[HSE] •N≡Ga3 dangling bond with an added F, near the interface of SiO2 on polar-face Al0.25Ga0.75N, 1.1 Å inside Al0.25Ga0.75N from interface 2, SiO2/Al0.25Ga0.75N on the (000-1) N face (remark: one site in one model): net spin polarization N↑ − N↓ in charge state 0 = 0.00 μB, shortest bond length of the F atom, to N, charge state 0 = 1.422 angstrom, net atomic charge on the F atom from IAO population analysis, charge state 0 = -0.17 e